Computed values

According to optPBE-vdW, GaGePb in R-3m has a density of states within about 0.2 eV of the Fermi energy of 0.379 states/eV per atom. At the r2SCAN level, Ta2Mo3Ni in R-3m (on the lattice of Ta2V3Ni) shows a density of states within about 0.2 eV of the Fermi energy of 1.035 states/eV per atom, an intraband plasma frequency ω_p (isotropic average) of 4.382 eV, an intraband plasma energy for polarisation parallel to the basal plane of 4.566 eV, a ħω_p,c of 3.988 eV, a direction-averaged resistivity scaling figure of merit (ρ_0λ) of 8.643 10⁻¹⁶ Ω m² and an in-plane ρ_0 × λ (⊥ c) of 8.256 10⁻¹⁶ Ω m². According to r2SCAN, orthorhombic Ti2HfC3 in #71 has a density of states within about 0.2 eV of the Fermi energy of 0.130 states/eV per atom, an intraband plasma frequency ω_p (isotropic average) of 3.660 eV and a direction-averaged resistivity scaling figure of merit (ρ_0λ) of 25.36 10⁻¹⁶ Ω m². At the WC level, cubic CrMn2Ru in #225 (remark: doubtful) shows a density of states within about 0.2 eV of the Fermi energy of 0.603 states/eV per atom, an average v_F of 2.121 10⁵ m/s, a spin polarization P close to the Fermi level of 75.13 % and a largest local spin magnetic moment μ_spin of 3.220 μB. According to HISS, tetragonal BaLa2O2 in #139 has a density of states within about 0.2 eV of the Fermi energy of 0.675 states/eV per atom, an isotropic shear modulus μ (Hill approximation) of 11.43 GPa, a polycrystalline Young's modulus (Hill) of 30.26 GPa, an elastic stiffness coefficient c11 of 71.21 GPa, an elastic stiffness coefficient c12 of 5.67 GPa and an elastic stiffness coefficient c13 of 14.60 GPa. At the r²SCAN+SOC level, CaSc3N in Pm-3m shows a density of states within about 0.2 eV of the Fermi energy of 1.348 states/eV per atom. According to r2SCAN, cubic ScPdPtSn in #216 has a density of states within about 0.2 eV of the Fermi energy of 0.444 states/eV per atom, an average v_F of 5.911 10⁵ m/s, an intraband plasma frequency ω_p (isotropic average) of 4.954 eV and a direction-averaged resistivity scaling figure of merit (ρ_0λ) of 13.07 10⁻¹⁶ Ω m². At the mBEEF level, orthorhombic ordered SrRu2SiAs0.5P0.5 in #38 (uniaxial [010] strain of -1%) shows a density of states within about 0.2 eV of the Fermi energy of 0.456 states/eV per atom, a strain energy of 1.433 meV per atom and a uniaxial stress (+ tensile, − compressive) of -2.512 GPa. At the HSE06 level, tetragonal TiRhPtAl in #119 (keeping the TiCoPtAl lattice) shows a density of states within about 0.2 eV of the Fermi energy of 0.130 states/eV per atom. According to r2SCAN, CrAl in Pm-3m (remark: not the ground state) has a density of states within about 0.2 eV of the Fermi energy of 0.330 states/eV per atom, an average v_F of 4.334 10⁵ m/s, a spin polarization P close to the Fermi level of -55.85 % and a largest local spin magnetic moment μ_spin of 2.792 μB. At the r2SCAN level, cubic Tl4SbBi3 in #215 (keeping the In4SbBi3 lattice) shows a density of states within about 0.2 eV of the Fermi energy of 0.132 states/eV per atom. According to LDA, orthorhombic Ti3NbCN3 in #25 has a density of states within about 0.2 eV of the Fermi energy of 0.390 states/eV per atom. According to vdW-DF3-opt2, tetragonal MgIrGa in #107 (+2% equibiaxial strain in (001)) has a density of states within about 0.2 eV of the Fermi energy of 0.503 states/eV per atom, an average v_F of 3.657 10⁵ m/s, a strain energy of 5.854 meV per atom and a ⟨σ_∥⟩ (tension positive) of 3.051 GPa. At the rMS-RPBEl level, ZrTiCSe in R3m shows a density of states within about 0.2 eV of the Fermi energy of 0.180 states/eV per atom and an average v_F of 3.372 10⁵ m/s. At the PBEsol+SOC level, tetragonal Ti3Mn2Fe in #123 (-3% equibiaxial strain in (001)) shows a density of states within about 0.2 eV of the Fermi energy of 0.854 states/eV per atom and a largest local spin magnetic moment μ_spin of 0.027 μB. At the HSEsol level, hexagonal Mo2GaC in #194 (keeping the Hf2GaC lattice) shows a density of states within about 0.2 eV of the Fermi energy of 0.614 states/eV per atom.